Pb4SnSe5 [Immm]; PET-OMat-S (machine-learned potential); lowest optical phonon frequency at Γ (imaginary shown as negative): -50.06 cm-1
CuWTi2 [P4/mmm]; EAM (force field) (remark: doubtful: it relaxed to a cell whose proportions differ from the given one's by over 8%); lowest optical phonon frequency at Γ (imaginary shown as negative): 133.8 cm-1
FeSn4 [P4/mcc]; MACE-MPA-0 (machine-learned potential); lowest optical phonon frequency at Γ (imaginary shown as negative): 15.29 cm-1
Al2CuPd2Y3Mg [Amm2]; PET-MAD-S 1.6 (machine-learned potential); lowest optical phonon frequency at Γ (imaginary shown as negative): 87.77 cm-1